Computed values

Q: What does HSE06 give for Si-site Ag in 4H-CSi (4H polytype, charge 0, spin 3/2, on the hexagonal site of Si, about C3v symmetry, nucleus: Si with 4 C at 1.85 to 1.89 Å, 3.13 Å from the atom with the most spin, mean of 3 alike) (remark: the isotropic part lacks core polarization)?
A: The eigenvalue of A(²⁹Si) closest to zero is 4.71 MHz, the median-magnitude eigenvalue of A(²⁹Si) is 5.62 MHz and the ²⁹Si principal hyperfine coupling constant of largest magnitude is 5.67 MHz.